Computed values

Task: estimate the r²SCAN+rVV10 result for a (211) slab of BaTiO3 (barium titanium oxide) in Amm2.
Answer: surface energy 1.40 J/m²

Task: estimate the HSE06+D3 result for Cd2SeS in I-42d.
Answer: net moment 0.00 μB per atom

Task: estimate the r2SCAN result for the (010) surface of Cs3AuSi4 in Pmmn.
Answer: ionization potential 0.90 eV

Q: What does r²SCAN+rVV10 give for RbVN2 in I-42d?
A: The net moment is 0.00 μB per atom.

Q: What does r2SCAN give for orthorhombic ErCrO3 (remark: 4f moments left out)?
A: The net moment is 0.00 μB per atom.

Task: estimate the r2SCAN result for MgMnAlO4 in Imma.
Answer: energy of formation -2.77 eV per atom

Q: What does r2SCAN give for Sc3InN2 (scandium indium nitride) in P6_3/mmc?
A: The density is 5.07 g/cm³, the energy above competing phases is 5 meV/atom, the cohesive energy is 5.64 eV/atom and the states at Fermi level is 0.34 per eV per atom.

Task: estimate the G₀W₀@r²SCAN, before the exciton result for Na6O(SO4)2 in Fm-3m.
Answer: calculated band gap by G0W0, before the exciton 6.47 eV

Task: estimate the PBEsol result for the (0001) surface of La3Ir2 in R-3.
Answer: work function 2.72 eV

Q: What does r²SCAN+rVV10 give for a (110) slab of V-Au compound VAu7 in Fm-3m?
A: The surface energy is 1.42 J/m².

Task: estimate the the study of a defect (r²SCAN+rVV10, against HSE06's band edges) result for interstitial F in Cu2CdGeTe4 in I-42m.
Answer: defect's formation energy in mid-gap, under the growth that favours it 1.02 eV and interstitial's formation energy in mid-gap, from its element -2.33 eV

Q: What does RPBE give for a (01-18) slab of In3Te2 (indium telluride) in R-3m (remark: perhaps lowered by a distortion)?
A: The surface energy is 0.10 J/m².

Task: estimate the RPBE result for a (0001) slab of Nb2C (niobium carbide) in P-3m1 (slab: large).
Answer: adsorption energy of OH by RPBE -1.69 eV

Task: estimate the r²SCAN+rVV10 result for V2P3O10 in P2_1/m (face: (0 1 1)).
Answer: surface energy of the lowest termination of (011) 0.85 J/m²

Q: What does r²SCANh give for CaPb7Zr4Ti4O24 in Fmm2?
A: The calculated band gap is 3.36 eV.

Task: estimate the G₀W₀@r²SCAN result for MgBe2Te3 (magnesium beryllium telluride) in Cc.
Answer: calculated band gap by G0W0 3.34 eV

Task: estimate the BEEF-vdW, on RPBE's structures result for a (001) slab of La5PdSe4 (lanthanum palladium selenide) in I4/mmm.
Answer: adsorption energy of O by BEEF-vdW -1.58 eV, adsorption energy of CO by BEEF-vdW -0.58 eV and adsorption energy of O less that of CO by BEEF-vdW -0.99 eV

Task: estimate the HSE06 result for Na2C2O4 in P2_1/c.
Answer: calculated least direct gap 5.14 eV

Q: What does r2SCAN give for a (116) slab of YPd2Si2 (yttrium palladium silicide) in I4/mmm?
A: The surface energy is 1.51 J/m².

Q: What does PBEsol give for the Sc-Os-Ir compound Sc2OsIr in Fm-3m?
A: The volume is 16.1 Å³ per atom.

Task: estimate the r²SCANh result for half-Heusler NbFeSb.
Answer: energy of formation -0.14 eV per atom

Task: estimate the r²SCAN+rVV10 result for LiN2 (lithium nitride) in P6_3/mmc.
Answer: calculated band gap 0.00 eV

Task: estimate the r2SCAN result for Ni4SiP in Pnma.
Answer: volume 11.0 Å³ per atom

Task: estimate the r²SCAN+U result for a (100) slab of Ni17O4(AsO6)2(AsO4)4 in P2/m.
Answer: work function 6.12 eV

Task: estimate the r2SCAN result for a (110) slab of Al2SiTe in Pna2_1 (remark: may be polar).
Answer: surface energy 0.68 J/m²

Task: estimate the r2SCAN result for Ba3O2Br in P-3m1.
Answer: energy of formation -2.43 eV per atom

Q: What does r2SCAN give for a (20-21) slab of Sc-Ni compound ScNi5 in P6/mmm?
A: The surface energy is 2.18 J/m².

Q: What does r²SCAN+U give for a (111) slab of La2FeGaO6 (lanthanum iron gallium oxide) in P2_1/c?
A: The ionization potential is 5.71 eV.

Q: What does r2SCAN give for the Sc-Mo compound ScMo in P4/nmm?
A: The bulk modulus is 100 GPa.

Q: What does r²SCAN+rVV10 give for MoIn31Sn16S16 (molybdenum indium tin sulfide) in P2 (remark: the magnetic order is undecided)?
A: The net moment is 0.00 μB per atom.

Q: What does B3LYP give for Cu16InAl15Se24S8 in P1?
A: The calculated band gap is 2.48 eV.

Q: What does r2SCAN give for MgScGaO4 (magnesium scandium gallium oxide) in R3m?
A: The bulk modulus is 174 GPa.